Calculated properties

r2SCAN+rVV10 run on bare rutile TiO2(110), top Ti atom (originally bonded to 5 O) carrying 4 tfac (the surface has 4 H on its O atoms; tfac = trifluoroacetylacetonate), 1.15 nm² cell (remark: crowded by its periodic images; sensitive to the slab's thickness) finished: Bader charge of the Ti atom = 2.37 e, total Bader charge of the ligands = -2.61 e, outward displacement of the Ti atom = 3.38 Å, length of the Ti atom's shortest bond to the surface = 1.80 Å, number of the Ti atom's remaining bonds to the surface = 1
rev-vdW-DF2//r2SCAN+rVV10 run on diamond(111), with one H on each top C atom, after replacing 4.6 H per nm² by Cl, removal of one surface atom as CCl(g), 0.88 nm² cell (remark: not checked against measurements; an upper bound) finished: removal energy (at the easiest site found, with any ligands taken from the surface) = 9.89 eV
DFT-HSE06 run on hexagonal La2O3 (P-3m1), Zr on La's site next to interstitial O, in its lowest form at each charge (remark: not checked against measurements) finished: relaxation volume (charge -1, Fermi level at the valence band top) = 7.9 Å³, relaxation volume (charge -1, Fermi level at the conduction band bottom) = 7.1 Å³, slope of the formation energy with tensile biaxial strain in the (001) plane (charge -1, Fermi level at the valence band top) = 61 meV/%, slope of the formation energy with tensile strain under uniaxial stress along [100] (charge -1, Fermi level at the valence band top) = 10 meV/%
HSE06 on r2SCAN geometries run on amorphous oxide with a metal composition of In:Ga:Zn = 1:2:1, Ga atom (bonded to 4 O; 3.05 Å from the defect) at an O vacancy holding one H (charge +1; as H on metal; the missing O was bonded to 1 In and 2 Zn; nearest metals Zn at 1.9 Å, In at 1.9 Å, Zn at 1.9 Å, Ga at 3.5 Å and Ga at 3.7 Å) (remark: such values missed their lab check; a learned potential made the glass; includes a lasting rearrangement of the glass; the sign means little, as η is near 1) finished: quadrupole coupling C_Q of ⁷¹Ga = -21.0 MHz
DFT-HSE06 run on Ti vacancy in a stack of amorphous HfO2 between TiN(001) electrodes, within the electrode, d = 4.2 Å from interface 1, site with 6 N bonds, 8.6×10¹³ cm^-2 (remark: one site in one model; only its sign was checked against measurements) finished: shift of the electron barrier (positive if the effective work function rises) = -0.03 eV
transition-state theory on HSE06-D3(BJ)//r2SCAN+rVV10 with a ωB97M-V cluster correction run on 2×1-reconstructed Si(100) surface with each dimer atom capped by a single hydrogen atom, reaction Si-H* + AlMe2Cl → Si-Me* + AlHMeCl (ligand's swap with surface hydrogen), simulation box cross-sectional area: 1.18 nm2 (remark: not checked against measurements) finished: log10 of the rate constant of crossing the barrier in s⁻¹ (from the adsorbed state, 300 °C) = 0.5, log10 of the rate constant of crossing the barrier in s⁻¹ (from the adsorbed state, 400 °C) = 2.1
harmonic transition-state theory on RPBE//rev-vdW-DF2 run on the reaction SiF2(CH3)2* → SiF2CH3* + CH3* on Pt(111) (remark: the reactant is unbound in this method, so this means little) finished: log10 of the forward rate constant in s⁻¹ (200 °C) = -6.2, log10 of the forward rate constant in s⁻¹ (300 °C) = -3.2, log10 of the forward rate constant in s⁻¹ (400 °C) = -1.1
DFT-r2SCAN run on normal As-As bond close to the interface between Al2O3 and the As-terminated GaAs(001) surface, 1.0 Å into the GaAs from interface 1, the upper As-terminated (001) face of GaAs against Al2O3, total charge 0, reaction: As-As + NH3 → As-NH2 + H-As (remark: one path at one site in one model; not checked against measurements) finished: energy of the initial state relative to the neutral site alone and NH3 in the gas = -0.73 eV, energy of the transition state relative to the neutral site alone and NH3 in the gas = 1.22 eV